rev-vdW-DF2 gives SiH3OC(CH3)(CHC(CH3)(O)) adsorbed on Ni/Si-terminated NiSi(010) (axes b < a < c) (remark: a lower, chelated state may have been missed) a shortest bond from adsorbate C to surface Ni of 2.07 Å, a shortest bond from adsorbate C to surface Si of 1.95 Å, a shortest bond from adsorbate O to surface Si of 1.67 Å, a shortest bond from adsorbate Si to surface Ni of 2.31 Å, a shortest bond from adsorbate Si to surface Si of 2.80 Å and a shortest bond from adsorbate H to surface Ni of 1.59 Å.